According to HSE06, a vacancy–O defect pair (V_Si–O_C) in 4H-SiC (No. 186) (4H polytype, charge +1, spin 3/2, on the hexagonal site of C and the quasi-cubic site of Si, about Cs symmetry, nucleus: C with 3 Si at 1.84 to 1.85 Å, with the most spin, mean of 3 alike) (remark: a state with opposed spins is lower; not HSE06's ground state) has an isotropic HFCC for ¹³C of 34.1 MHz, an axial component b of the carbon-13 hyperfine tensor (A∥ = a + 2b) of 21.3 MHz, a net spin within the atom's Voronoi cell of 0.764 electrons, an integrated s spin density inside the atomic PAW sphere of 0.027 electrons and an integrated p spin density inside the atomic PAW sphere of 0.361 electrons.